{"formula": "gas-phase dissociative electron attachment e⁻ + Ru(EtCp)Et(CO)2 → Ru(EtCp)(CO)2 + C2H5⁻", "xc": "B2GP-PLYP-D3(BJ)//ωB97X-D3(BJ)", "remark": "not checked against measurements", "thermodynamic threshold energy at 0 K [eV]": 2.68}
{"formula": "monoclinic HfO2(001) after amination, with bridge-bonded NH2 at 3.8 nm⁻² and bridge-bonded OH at 3.8 nm⁻²", "case": "C atom (bonded to 3 H and C) of intact adsorbed EtSH, coverage = 0.95/nm2", "xc": "HSE06 ΔSCF on r2SCAN+rVV10 geometries", "remark": "its lab check passed, but had no case like this; the surface is metastable, as it has a lower form", "C 1s binding energy (referenced to the vacuum level of the adsorbate-free surface, calibrated to one measured line) [eV]": 290.25}
{"formula": "alpha-Al2O3", "sg": "R-3c", "case": "P on Al's site, net spin 1 μB at charge +1 and 0 μB at charge 0", "xc": "r2SCAN + one-dimensional multiphonon theory with HSE06 coupling", "remark": "one charge is never the lowest (negative U); other routes probably dominate; such values missed their lab check badly, and real capture can be far faster", "direct MPE electron capture cross section at room temperature (initial charge +1) [cm²]": 1.9e-16}
{"formula": "wurtzite GaN(0001) thin-film capacitor with its top and bottom Rh(111) electrodes shorted together", "case": "8 cation layers, fcc rhodium pseudomorphic to the film, single ferroelectric domain, abrupt junctions", "xc": "PBEsol on r2SCAN+rVV10 geometries", "remark": "the same calculation in r2SCAN+rVV10 missed its lab check; includes any change in the interface's bonding", "change in electron barrier height on polarisation reversal (pointing away from the electrode minus towards it) [eV]": -0.17}
{"formula": "LuNiC2", "sg": "Amm2", "xc": "HSE06", "remark": "not checked against measurements; the lattice has imaginary phonons at 295 K in one or more functionals", "a-axis ρ₀λ figure of merit in the constant-mean-free-path approximation [×10⁻¹⁶ Ω m²]": 9.74, "product of bulk resistivity and electron mean free path for current along b, with constant mean free path [×10⁻¹⁶ Ω m²]": 37.2, "(ρ₀λ)_c, constant mean free path [×10⁻¹⁶ Ω m²]": 112, "direction-averaged ρ₀λ product (constant mean free path approximation) [×10⁻¹⁶ Ω m²]": 21.7}
{"formula": "CoSi2", "sg": "Fm-3m", "case": "fluorite-type structure, in shear on (001) along [100], other stresses relaxed", "xc": "RPBE", "remark": "not checked against measurements; in r2SCAN an instability sets in before the peak", "engineering shear strain γ at the ideal shear strength [%]": 27.3}
{"formula": "perovskite SrTiO3", "case": "(110) film at +0.5% biaxial strain, space group Cc", "xc": "PBEsol", "remark": "not checked against measurements", "elastic strain energy relative to the stress-free state [meV per formula unit]": 2.1, "in-plane stress (σ_xx + σ_yy)/2 (tensile positive) [GPa]": 1.5}
{"formula": "C at the asymmetric 33.6° grain boundary (-2 -13 5)/(-3 -3 2) (Σ33) in bcc Mo", "case": "lowest-energy configuration found, 5.73 solute atoms/nm²", "xc": "r²SCAN", "remark": "a lower structure may exist", "shortest carbon-molybdenum distance [Å]": 2.02, "mean Bader charge on solute C [e]": -1.52, "average Voronoi volume per C solute atom [Å3]": 10.1}
{"formula": "coincidence interface of Mo(001) with TiN(001)", "case": "8:9 supercell match, relative rotation 45°, with the strain (-0.7% and -0.7%) applied to TiN", "xc": "PBEsol", "remark": "the same calculation in r2SCAN missed its lab check; an idealized interface; a lower structure may exist", "W_ad [J m⁻²]": 2.49, "work of separation along the original interface plane, each face keeping its interfacial atoms [J m⁻²]": 2.60}
{"formula": "bare Co(0001) surface", "case": "ordered monolayer of the carboxylic acid C12H24O2 (R-COOH → RCOO* + ½ H2, R = undecyl), Γ = 3.81 molecules nm⁻², 1/cell", "xc": "r2SCAN+rVV10 on rev-vdW-DF2 geometries", "remark": "this kind of calculation missed its lab check; such changes were mostly too negative", "work function shift ΔΦ on coating [eV]": -1.38}
{"formula": "gas-phase formation of Nb(NH2NH)Br4 and HBr from NbBr5 and N2H4 by protonolysis", "xc": "ωB97X-D3(BJ)", "TS entropy at 298 K and 1 bar relative to separated reactants (singlet pathway, step 2 of 2) [J/(mol K)]": -169.2, "ΔZPVE (TS minus isolated reactants, singlet PES, step 2 of 2) [kJ/mol]": -6.9}
{"formula": "HfO2:Er (Pca2₁, 6.25% cation-site substitution, 1.56% of O sites vacant for charge balance)", "case": "(001) film with ε_xx = ε_yy = +2% in the film plane, one quasirandom Hf30Er2O63 supercell, monodomain, index 1 for the long axis, index 3 for the polarization direction relative to fluorite", "xc": "LDA", "remark": "not checked against measurements", "stiffness tensor element c44 [GPa]": 86, "stiffness tensor element c55 [GPa]": 77, "stiffness tensor element c66 [GPa]": 110}
{"formula": "Gd,Sc-codoped m-HfO2 (P21/c), 3.12% Gd and 3.12% Sc per cation site, compensating V_O on 1.56% of O sites", "case": "stress-free, Hf30GdScO63 SQS supercell, one configuration", "xc": "HSE06 on r2SCAN+rVV10 geometries", "remark": "not checked against measurements; 4f levels left out", "calculated bandgap energy (counting any defect levels) [eV]": 5.26}
{"formula": "one In atom on free-standing pristine monolayer GaSe", "xc": "HSE06+rVV10 on r2SCAN+rVV10 geometries", "remark": "not checked against measurements", "out-of-plane migration barrier through the layer from the landing site [eV]": 1.85}
{"formula": "zincblende BN", "case": "P_i", "xc": "r²SCAN", "remark": "the spin is unsure; a lower state may be missing", "number of unpaired electrons per defect of charge 0": 1}
{"formula": "amorphous InGaZnO4 generated with a cooling rate of 270 K/ps", "case": "Zn atom (neighbours O at 1.95, 1.97 and 1.98 Å; nearest metal Zn at 2.69 Å; 1.92 Å from the defect) at an O vacancy (charge +1; the missing O was bonded to 2 In and 2 Zn; nearest metals Zn at 1.9 Å, In at 2.2 Å, In at 2.3 Å, Zn at 2.5 Å and Zn at 3.2 Å)", "xc": "LAK on r2SCAN geometries", "remark": "a learned potential made the glass; this form is never the stable one in HSE06", "atomic s spin population ρ_s in the PAW sphere [electrons]": 0.031, "n_p↑ − n_p↓ within the atomic PAW sphere [electrons]": 0.033, "spin-up minus spin-down d occupation in the atom's PAW sphere [electrons]": 0.007}
{"formula": "bare Si(001) slab with the (2×1) reconstruction", "case": "band of the symmetric N-H stretch of NH2 bonded to Si (one mode per cell) at the reacting site after the step NH3(g) → NH2* + H* (at the two atoms of one dimer (bare Si and bare Si)), cell area 2.4 nm²", "xc": "PBEsol", "remark": "not checked against measurements; the product may have lower forms; rough, from few k-points", "infrared intensity per cell, sum of the two in-plane polarizations [km/mol]": 8.5}
{"formula": "bare Co(0001) vs. methylated a-SiO2 as a SiOCH model (2.8 nm⁻² Si-CH3, 1.4 nm⁻² OH)", "case": "initial uptake of bis(ethylcyclopentadienyl)ruthenium after the inhibitor butanal (100 Pa; a full layer wherever it stays), P_prec = 10 Pa", "xc": "transition-state theory on optB88-vdW//r2SCAN+rVV10 (no better than guessing on published processes)", "remark": "r2SCAN+rVV10 missed its lab check on sticking probabilities; first steps on ideal surfaces, not a film's selectivity; one patch of a glass that a learned potential made; the slab may have a lower form; this approach missed its lab check on selectivity; uptake on Co(0001) is rough; uptake on SiOCH may be too high", "log10(R_Co(0001)/R_SiOCH) for uptake at 250 °C": -25.0, "log10(R_Co(0001)/R_SiOCH) for uptake at 350 °C": -21.8}
{"formula": "acetylacetone (enol) adsorbed on bare TiN(111), ending in Ti", "case": "coverage 1.08 per nm², reacted: split into C5H7O2 (on Ti) and H (on Ti), 1 O-H bond opened", "xc": "vdW-DF2", "remark": "the same calculation in r2SCAN+rVV10 missed its lab check; other products may be lower", "energy change on reactive adsorption of the gas-phase molecule (negative if exothermic) [eV]": -6.33}
{"formula": "amorphous SiO2 film surface with an areal OH density of 4.1/nm²", "case": "reaction O-H* + HfCp2Cl2 → O-Hf(C5H5)2Cl* + HCl (HfCp2Cl2 = dichlorobis(cyclopentadienyl)hafnium) at a full inhibitor layer of acetic acid (bound by AcOH + OH* → C2H3O2* + H2O; 3.4 per nm²), less one molecule per cell,, 1.45 nm² supercell", "xc": "ωB97M-V//r2SCAN+rVV10", "remark": "not checked against measurements; one patch of a glass that a learned potential made; the slab has a lower form", "ΔE_r for forming the adsorbed products from the non-interacting reactants [eV]": -0.01}
{"formula": "bare Ir(111)", "case": "intact adsorbed SiHCl3, coverage 0.98 per nm²", "xc": "r2SCAN on r2SCAN+rVV10 geometries", "remark": "partly dissociated, with a bond stretched by over 18%; at best metastable, as a reacted form is lower", "work function after adsorption [eV]": 5.28}
{"formula": "S-substitutional Sn in freestanding ML 2H-WS2", "xc": "rev-vdW-DF2", "remark": "a lower bound, as the guest's own compounds aren't counted; not checked against measurements", "uncharged-defect formation energy (W-rich, μ_Sn from bulk α-Sn) [eV]": 2.00, "uncharged-defect formation energy (S-rich, μ_Sn from bulk α-Sn) [eV]": 3.24}
{"formula": "amorphous Si3N4, surface groups: 4.3 NH2/nm² + 4.3 NH/nm²", "case": "(cyclopentadienyl)tris(dimethylamido)hafnium adsorbed on a full inhibitor layer of butanal (bound by butanal → C4H8O*; 0.9 per nm²), 1.16 nm² supercell", "xc": "transition-state theory on optB88-vdW//r2SCAN+rVV10", "remark": "not checked against measurements; one patch of a glass that a learned potential made; the slab has a lower form; with estimated vibrations", "activation energy of non-dissociative desorption at 250 °C (Arrhenius) [eV]": 1.27, "log10 of the molecular desorption rate constant in s⁻¹ at 150 °C": 3.9, "log10 of the molecular desorption rate constant in s⁻¹ at 250 °C": 6.8, "log10 of the molecular desorption rate constant in s⁻¹ at 350 °C": 8.8}
{"formula": "wurtzite GaN with B on 8.33% of the cation sites", "case": "(0001) film at +2% biaxial strain, one quasi-random Ga44B4N48 cell, uniform polarization reversal through the layered hexagonal structure", "xc": "LDA", "remark": "not checked against measurements", "ferroelectric switching barrier [meV per formula unit]": 425.5, "end-point energy difference of the switching path (final minus initial) at fixed dopant arrangement [meV per formula unit]": 0.0}